When the reaction Sc(cyclo[CCHCHCHCH])(Me-amd)(Cp)* → Sc(Me-amd)(Cp)* + cyclo[CCHCHCHCH]* on Al/Sc-terminated Al3Sc(111) (Me-amd: N,N'-dimethylacetamidinate) is calculated with rev-vdW-DF2, the Sc-C bond length in the transition state (breaking bond) is 3.38 Å, the magnitude of the imaginary frequency at the transition state in the rigid-slab approximation is 47 1/cm, the transition-state net Bader charge of the adsorbate is -1.12 e and the zero-point energy contribution to the forward activation barrier is -0.01 eV.